Within r²SCAN, Hf2ZnP (P21/m) is found to have an electrons per atom (filled shells, Hf 5d) of 3.4, a band centre from the Fermi level (filled shells, Hf 5d) of -2.41 eV, an electrons per atom (filled shells, Zn 3d) of 9.9, a band centre from the Fermi level (filled shells, Zn 3d) of -7.88 eV, an electrons per atom (filled shells, P 3p) of 3.8 and a band centre from the Fermi level (filled shells, P 3p) of -4.73 eV. Within r²SCAN, ScHfIn6 (P4/mmm) is found to have a width of hyperbolic range of 0.00 eV and a mean interband ε2 from 800 to 2500 nm of 38. Within HSE06, NpPuO₄ (No. 166) is found to have a calculated band gap of 2.31 eV. LaRu₄P₃ (No. 123) was studied in r²SCAN, where its wavelength (dip in reflectance) equals 620 nm and its reflectance (dip in reflectance) equals 43 %. Mg₅In₈Sn (No. 82) was studied in r²SCAN, where its states at the Fermi level equals 0.36 per eV per atom. C₂₆H₃₂N₂O₂ (No. 1) was studied in r2SCAN+rVV10 shifted to the HSE06 gap, where its onset of direct absorption at 1 per μm equals 3.26 eV, its calculated onset above band gap equals 0.01 eV, its onset of direct absorption at 10 per μm equals 3.27 eV, its direct absorption at 589 nm equals 0.00 per μm and its efficiency of an ideal solar cell 0.5 μm thick by direct absorption equals 1.2 %. Within r²SCAN, ordered RuSn₀.₅Ge₀.₅ (No. 123) is found to have a field gradient Vzz (Ge) of -0.58 ×10²¹ V/m², a field gradient's asymmetry (Ge) of 0.00, a quadrupole coupling size (Ge) of 2.76 MHz and a highest NQR line (Ge) of 0.460 MHz. AgCuGa₂Se₄ (No. 82) was studied in r²SCAN, where its electrons per atom (filled shells, Ga 4p) equals 1.7, its electrons per atom (filled shells, Se 4p) equals 4.6 and its band centre from the valence band top (filled shells, Se 4p) equals -3.47 eV.